First-principles data

r2SCAN+rVV10 run on NbPd₃(112)/GeS(100) (remark: this method failed a lab check: work of separation) finished: work of separation = 1.54 J/m²
r2SCAN+rVV10 run on P63/mmc Nb4AlC3(0001) on Fd-3m MgCu2(111) finished: work of separation = 3.80 J/m², shortest distance across = 2.52 Å, contact potential = 0.08 eV
r2SCAN+rVV10 run on Re(0001)/YF₃(001) stack (remark: this method failed a lab check: a work of adhesion's change between two substrates) finished: work of separation = 0.75 J/m², work of adhesion (at most twice the metal's surface energy) = 0.75 J/m², contact angle = 140 degrees
r2SCAN+rVV10 run on Au(111)/K-terminated KMgF₃(001) stack (remark: this method failed a lab check: a work of adhesion's change between two substrates) finished: work of separation = 0.35 J/m², work of adhesion (at most twice the metal's surface energy) = 0.35 J/m², contact angle = 135 degrees
r2SCAN+rVV10 run on Cd(0001) on ZrC(001) (rock salt structure) finished: work of separation = 1.49 J/m², work of adhesion (at most twice the metal's surface energy) = 0.92 J/m², contact angle = 0 degrees, spacing = 2.88 Å
r2SCAN+rVV10 run on Ima2 Ca2Ga2O5(010) on Cmcm MgTi2O5(001) finished: work of separation = 2.03 J/m², shortest distance across = 1.85 Å, interface dipole = -0.14 eV
r2SCAN+rVV10 run on R3m NiS(02-21) on I4mm BaSrTi2O6(110) [perovskite (100)] (remark: this method failed a lab check: work of separation) finished: work of separation = 0.73 J/m²
r2SCAN+rVV10 run on Pnnm FeP2(101) on I4mm Pb2ZrTiO6(110) [perovskite (100)] finished: work of separation = 1.82 J/m², shortest distance across = 1.68 Å, interface dipole = 1.45 eV